First-principles data

With r2SCAN molecular dynamics, we obtain for one impact of a neutral 15 eV Ar atom on Si(100)-(2×1), with one Br on each dimer atom (incident along the normal, aimed at a point 0.1 Å from the middle of the widest gap between the top atoms, on a line that passes 1.90 Å from Si 1.2 Å below the top and 0.15 Å from Si 2.5 Å below the top, slab at 0 K, depths below the host's highest atom, negative above it) (remark: the total energy wasn't well conserved; one trajectory, not a mean) a gain in potential energy (at 163.8 fs) of 12.12 eV, a gain in potential energy (at 370.8 fs) of 8.86 eV and a gain in potential energy (at 577.5 fs) of 5.99 eV.